Simulation summary

Crystal	Symmetry	Case	Method	Remark	Result
TaSi2	P6_222, no. 180	Ag_Ta center, chemical potentials bounded by the elemental phases or spontaneous vacancy formation, competing compounds not considered	optB86b-vdW on r²SCAN geometries	not checked against measurements	dissolution energy of Ag from bulk Ag (Ta-rich) 3.70 eV; dissolution energy of Ag from bulk Ag (Si-rich) 2.33 eV
Cu	Fm-3m, no. 225	Ca on Cu's site at the intrinsic stacking fault on (111)	r²SCAN	-	QTAIM charge of Ca in the site adjacent to the fault plane 1.20 e; nearest-neighbour distance of Ca at the site closest to the fault plane 2.647 Å; Bader charge of Ca far from the fault 1.20 e; shortest bond length of Ca in the bulk-like region away from the fault 2.645 Å; defect relaxation volume away from the fault, in the bulk-like region 14.4 Å^3